Computed values

Calculations on Be1 Ru2 in I4/mmm, #139 with time-dependent LDA yield a main peak of electron energy loss by TDDFT of 28.6 eV.

With time-dependent LDA, we obtain for Be4 C3 Mo1 in R-3m, #166 a main peak of electron energy loss by TDDFT of 25.0 eV.

With time-dependent LDA, we obtain for RuBe2 in P-62m a main peak of electron energy loss by TDDFT of 22.3 eV.

With time-dependent LDA, we obtain for Ac1 Cl4 Li1 in I4_1/a, #88 a main peak of electron energy loss by TDDFT of 24.0 eV.

With time-dependent LDA, we obtain for MoRuB3 in P63mc a main peak of electron energy loss by TDDFT of 26.3 eV.

Calculations on Bi1 Gd1 S3 in R3c, #161 with time-dependent LDA yield a main peak of electron energy loss by TDDFT of 17.1 eV.

Calculations on Al3 As1 S6 in R3, #146 with time-dependent LDA yield a main peak of electron energy loss by TDDFT of 18.0 eV.

With time-dependent LDA, we obtain for Rb2 S1 Se2 in Cmc2_1, #36 a main peak of electron energy loss by TDDFT of 21.2 eV.

With time-dependent r2SCAN, we obtain for hcp Al in P63/mmc a main peak of electron energy loss by TDDFT of 15.5 eV.

Calculations on ordered Cs0.5Rb0.5S4 in C2, #5 with time-dependent LDA yield a main peak of electron energy loss by TDDFT of 19.3 eV.

With time-dependent LDA, we obtain for Be1 Br4 Ra1 in I4_1/a, #88 a main peak of electron energy loss by TDDFT of 21.1 eV.

With time-dependent LDA, we obtain for Li7 P1 S2 in P3m1, #156 a main peak of electron energy loss by TDDFT of 15.7 eV.

With time-dependent LDA, we obtain for Cl6 Li2 Si1 in Fm-3m, #225 a main peak of electron energy loss by TDDFT of 21.1 eV.

Calculations on Cl7 S1 Tl1 in P3, #143 with time-dependent LDA yield a main peak of electron energy loss by TDDFT of 19.8 eV.

Calculations on orthorhombic PtSi with time-dependent LDA yield a main peak of electron energy loss by TDDFT of 22.6 eV.

Calculations on ZrTiCH in P3m1 with time-dependent r2SCAN yield a main peak of electron energy loss by TDDFT of 20.0 eV.

Calculations on Cl1 Li3 in P6_3/m, #176 with time-dependent LDA yield a main peak of electron energy loss by TDDFT of 7.7 eV.

Calculations on Cr1 Cs2 F6 in I4/mmm, #139 with time-dependent LDA yield a main peak of electron energy loss by TDDFT of 24.9 eV.

With time-dependent LDA, we obtain for hexagonal Laves phase ZrOs2 a main peak of electron energy loss by TDDFT of 23.4 eV.

With time-dependent LDA, we obtain for Cl4 Ga1 Li1 in I-4, #82 a main peak of electron energy loss by TDDFT of 19.9 eV.

Calculations on B1 Co1 Re1 in Pnma, #62 with time-dependent LDA yield a main peak of electron energy loss by TDDFT of 29.1 eV.

With time-dependent r2SCAN, we obtain for WMoBC in Cmcm a main peak of electron energy loss by TDDFT of 27.1 eV.

Calculations on L10 MnIr in P4/mmm with time-dependent r2SCAN yield a main peak of electron energy loss by TDDFT of 29.8 eV.

Calculations on Al1 Li1 Se2 in I-42d, #122 with time-dependent r2SCAN yield a main peak of electron energy loss by TDDFT of 16.4 eV.

With time-dependent r2SCAN, we obtain for Be1 Pt1 Ru2 in P4mm, #99 a main peak of electron energy loss by TDDFT of 30.0 eV.

With time-dependent r2SCAN, we obtain for Pt1 W3 in P6_3/mmc, #194 a main peak of electron energy loss by TDDFT of 26.6 eV.

With time-dependent LDA, we obtain for V2CS in P63/mmc a main peak of electron energy loss by TDDFT of 24.3 eV.

With time-dependent r2SCAN, we obtain for Al1 Li1 S2 in R-3m, #166 a main peak of electron energy loss by TDDFT of 19.4 eV.

With time-dependent LDA, we obtain for Hf1 N2 Ta1 in P6_3/mmc, #194 a main peak of electron energy loss by TDDFT of 25.3 eV.

With time-dependent r2SCAN, we obtain for Cl3 Na1 in Pnma, #62 a main peak of electron energy loss by TDDFT of 21.4 eV.

Calculations on alpha-MoB2 with time-dependent LDA yield a main peak of electron energy loss by TDDFT of 26.4 eV.

With time-dependent LDA, we obtain for Cl3 K1 Mg1 in P4/mbm, #127 a main peak of electron energy loss by TDDFT of 21.3 eV.